With r2SCAN + SOC, we obtain for RbAuTe in Pmma (remark: The undoped crystal's own electrons and holes change the coefficient by 10 μV/K or more up to 10¹⁸ per cm³ at 900 K, and the second set's often at heavier doping and lower temperature too. Those values hang on the gap, and on giving electrons and holes the same relaxation time. r2SCAN usually makes a gap too narrow. HSE06 gives these bands a gap of 1.40 eV) a undoped Seebeck coefficient (a, 600 K) of -73 μV/K, a undoped Seebeck coefficient (a, 900 K) of -66 μV/K, a undoped Seebeck coefficient (b, 600 K) of -167 μV/K, a undoped Seebeck coefficient (b, 900 K) of -128 μV/K, a undoped Seebeck coefficient (c, 600 K) of -329 μV/K and a undoped Seebeck coefficient (c, 900 K) of -291 μV/K.